InF3(01-12), reaction In* + F* + Ga(NMe2)3(g) → In(NMe2)* + GaF(NMe2)2(g) at a top In atom (originally bonded to 6 F), 1.17 nm² cell / HSE06-D3(BJ)//r²SCAN+rVV10 (remark: not checked against measurements) / reaction energy of the ligand's uptake: -0.47 eV
LaF3(0001), reaction LaI* + F* + HI(g) → LaI2* + HF(g) at a top La atom (originally bonded to 9 F), 1.33 nm² cell / ωB97M-V//r²SCAN+rVV10 (remark: not checked against measurements) / reaction energy of the ligand's uptake: -0.21 eV
fluorinated monoclinic ZrO2(-111), with 18.0 F per nm², reaction ZrH3* + F* + H2(g) → ZrH4* + HF(g) at a top Zr atom (originally bonded to already come out onto the surface, 6.4 Å from its site, and has 6 F), in a rebuilt form of the surface, 1.33 nm² cell / rev-vdW-DF2//r²SCAN+rVV10 (remark: not checked against measurements; includes a rearrangement of the surface; the surface has many rebuilt forms, and lower ones may exist; the surface is metastable, as it has a lower form) / reaction energy of the ligand's uptake: 2.09 eV
α-cristobalite SiO2(101) with 4.9 F per nm², reaction Si* + F* + HBr(g) → SiBr* + HF(g) at a top Si atom (originally bonded to 3 O and 1 F), 1.63 nm² cell / ωB97M-V//r²SCAN+rVV10 (remark: not checked against measurements) / reaction energy of the ligand's uptake: 0.57 eV
fluorinated α-Al2O3(0001) with 10.2×10¹⁴ F/cm², reaction Al* + F* + HCOOH(g) → Al(HCOO)* + HF(g) at a top Al atom (originally bonded to 3 F and 3 O), in a rebuilt form of the surface, 1.37 nm² cell / HSE06-D3(BJ)//r²SCAN+rVV10 (remark: not checked against measurements; the starting site has a lower form; the surface has many rebuilt forms, and lower ones may exist) / reaction energy of the ligand's uptake: -0.88 eV
NiCl2(10-14), reaction Ni* + pyridine(g) → Ni(py)* (py = pyridine) at a top Ni atom (originally bonded to 5 Cl), 1.44 nm² cell / HSE06-D3(BJ)//r²SCAN+rVV10 (remark: not checked against measurements) / reaction energy of the ligand's uptake: -1.35 eV
chlorinated m-HfO2(-111) with 9.2 Cl/nm², reaction Hf(HCOO)2* + Cl* + HCOOH(g) → Hf(HCOO)3* + HCl(g) at a top Hf atom (originally bonded to 4 O and 3 Cl), 1.31 nm² cell / rev-vdW-DF2//r²SCAN+rVV10 (remark: not checked against measurements; includes the strain of a crowded layer; may include a rearrangement of the surface) / reaction energy of the ligand's uptake: -0.16 eV
In2O3(111) (bixbyite, Ia-3, fluorinated surface, 3.4 F/nm²), reaction In* + F* + SiBr4(g) → InBr* + SiFBr3(g) at a top In atom (originally bonded to 3 O and 3 F), 1.78 nm² cell / rev-vdW-DF2//r²SCAN+rVV10 (remark: not checked against measurements) / reaction energy of the ligand's uptake: -1.02 eV
α-PdCl2(110) slab, reaction Pd* + NH3(g) → Pd(NH3)* at a top Pd atom (originally bonded to 4 Cl), 1.55 nm² cell / rev-vdW-DF2//r²SCAN+rVV10 (remark: not checked against measurements) / reaction energy of the ligand's uptake: -0.52 eV
non-crystalline HfF4, reaction Hf(CH3)3* + F* + Al(CH3)3(g) → Hf(CH3)4* + AlF(CH3)2(g) at a top Hf atom (originally bonded to 6 F), 1.39 nm² cell / HSE06-D3(BJ)//r²SCAN+rVV10 (remark: not checked against measurements; one site of one small amorphous model) / reaction energy of the ligand's uptake: 0.95 eV
adatom-bearing Cu(111), reaction Cu* + Htfac(g) → Cu(tfac)* + 0.5 H2(g) (tfac = trifluoroacetylacetonate) at the added Cu atom (originally bonded to 3 Cu), 1.37 nm² cell / RPBE//r²SCAN+rVV10 (remark: not checked against measurements) / reaction energy of the ligand's uptake: -0.02 eV
fluorine-passivated β-Ga2O3(010) with 11.6 fluorine atoms per nm², reaction Ga(OCH3)2* + F* + Si(CH3)3(OCH3)(g) → Ga(OCH3)3* + SiF(CH3)3(g) at a top Ga atom (originally bonded to 3 F and 2 O), 1.37 nm² cell / HSE06-D3(BJ)//r²SCAN+rVV10 (remark: not checked against measurements; a state may be metastable; the surface is metastable, as it has a lower form) / reaction energy of the ligand's uptake: -0.41 eV
ZnO(10-10) (wurtzite, P6_3mc, bare surface), reaction Zn* + Hdmae(g) → Zn(dmae)* + H* (on O) (dmae = 2-dimethylaminoethoxide) at a top Zn atom (originally bonded to 3 O), 1.34 nm² cell / RPBE//r²SCAN+rVV10 (remark: not checked against measurements) / reaction energy of the ligand's uptake: -0.85 eV
non-crystalline HfOF2, reaction HfBr2* + F* + SiBr4(g) → HfBr3* + SiFBr3(g) at a top Hf atom (originally bonded to 6 F), 1.39 nm² cell / rev-vdW-DF2//r²SCAN+rVV10 (remark: not checked against measurements; a state may be metastable; one site of one small amorphous model) / reaction energy of the ligand's uptake: -0.04 eV
CuI(110), reaction Cu(CO)* + CO(g) → Cu(CO)2* at a top Cu atom (originally bonded to 3 I), 1.52 nm² cell / r²SCAN+rVV10 (remark: not checked against measurements; a state may be metastable; includes a rearrangement of the surface) / reaction energy of the ligand's uptake: -0.44 eV
YF3(010), reaction Y(C2H5)* + F* + C2H6(g) → Y(C2H5)2* + HF(g) at a top Y atom (originally bonded to 8 F), 1.66 nm² cell / HSE06-D3(BJ)//r²SCAN+rVV10 (remark: not checked against measurements) / reaction energy of the ligand's uptake: 2.90 eV
MgCl2(10-14), reaction Mg(CO)* + CO(g) → Mg(CO)2* at a top Mg atom (originally bonded to 5 Cl), 1.56 nm² cell / HSE06-D3(BJ)//r²SCAN+rVV10 (remark: not checked against measurements; a state may be metastable) / reaction energy of the ligand's uptake: 0.41 eV
LaCl3(10-10), reaction La(CO)* + CO(g) → La(CO)2* at a top La atom (originally bonded to 8 Cl), 1.96 nm² cell / RPBE//r²SCAN+rVV10 (remark: not checked against measurements; a state may be metastable) / reaction energy of the ligand's uptake: 0.26 eV
β-phase ZrF4(100), reaction Zr(CH3)3* + F* + Al(CH3)3(g) → Zr(CH3)4* + AlF(CH3)2(g) at a top Zr atom (originally bonded to 6 F), 1.54 nm² cell / ωB97M-V//r²SCAN+rVV10 (remark: not checked against measurements) / reaction energy of the ligand's uptake: 1.02 eV
ZnF2(110), reaction Zn* + F* + HCl(g) → ZnCl* + HF(g) at a top Zn atom (originally bonded to 5 F), 1.65 nm² cell / ωB97M-V//r²SCAN+rVV10 (remark: not checked against measurements) / reaction energy of the ligand's uptake: -0.29 eV
MgF2(110), reaction Mg* + F* + SiH4(g) → MgH* + SiH3F(g) at a top Mg atom (originally bonded to 5 F), 1.58 nm² cell / HSE06-D3(BJ)//r²SCAN+rVV10 (remark: not checked against measurements; a state may be metastable) / reaction energy of the ligand's uptake: 1.34 eV
α-AlF3(01-12) at its fivefold-coordinated site, reaction Al* + F* + C2H6(g) → Al(C2H5)* + HF(g) at a top Al atom (originally bonded to 5 F), 1.92 nm² cell / rev-vdW-DF2//r²SCAN+rVV10 (remark: not checked against measurements; a state may be metastable) / reaction energy of the ligand's uptake: 2.52 eV
non-crystalline AlOF, reaction Al(acac)2* + F* + Sn(acac)2(g) → Al(acac)3* + SnF(acac)(g) at a top Al atom (originally bonded to 4 F and 2 O), in a rebuilt form of the surface, 1.39 nm² cell / RPBE//r²SCAN+rVV10 (remark: not checked against measurements; a state may be metastable; crowded by its periodic images; one site of one small amorphous model) / reaction energy of the ligand's uptake: 1.00 eV
(110) face of rutile TiO2 without adsorbates, reaction Ti* + Htfac(g) → Ti(tfac)* + H* (on O) (tfac = trifluoroacetylacetonate) at a top Ti atom (originally bonded to 5 O), 1.15 nm² cell / ωB97M-V//r²SCAN+rVV10 (remark: not checked against measurements; sensitive to the slab's thickness) / reaction energy of the ligand's uptake: -2.32 eV